Task: estimate the r²SCAN+U result for Ruddlesden-Popper Ni₂K₃F₇.
Answer: magnetization M 0.0 μB per atom

Q: What does r2SCAN give for MnCoRb₂O₄ [I4̄]?
A: The mass density is 4.53 g/cm3, the formation energy ΔEcp relative to the most competing phases is 44 meV atom⁻¹, the cohesive energy of the solid is 4.28 eV atom⁻¹ and the DOS(EF) is 0.28 per eV per atom.

Q: What does r2SCAN give for BeB₁₂C₂ [R3̄m]?
A: The E_f is -0.1 eV atom⁻¹.

Task: estimate the r²SCANh result for TaAcRa₂O₆ [R3].
Answer: V/N 18 A^3/atom

Task: estimate the r2SCAN result for Cs2Al4O7 [C2].
Answer: magnetization M 0.0 μB per atom

Q: What does r2SCAN give for Zn₂AuGd [Fm3̄m]?
A: The E_f is -0.5 eV atom⁻¹.

Task: estimate the r2SCAN result for Ba8Hg2O7I2 [C222].
Answer: E_f -2.3 eV atom⁻¹

Measurements on Fe(OH)3 (amorphous) find a formation enthalpy of -196.7 kcal/mol (298 K).
Q: What does r2SCAN give for iron trihydroxide (Fe(OH)₃) [R3c]?
A: The E_f is -1.2 eV atom⁻¹.

Q: What does r2SCAN give for Nd2MgSnO6 [P21/c]?
A: The V/N is 13 A^3/atom.

Task: estimate the r2SCAN result for Ni₃CdS₄ [Pm3̄n].
Answer: magnetization M 0.0 μB per atom

Q: What does r2SCAN give for RePbO₃ [Pm3̄m]?
A: The mass density is 11.45 g/cm3, the formation energy ΔEcp relative to the most competing phases is 118 meV atom⁻¹ and the cohesive energy of the solid is 5.15 eV atom⁻¹.

Q: What does r2SCAN give for Al₂Zn₆Cd₄Ba₃ [I4/mmm]?
A: The E_f is -0.3 eV atom⁻¹.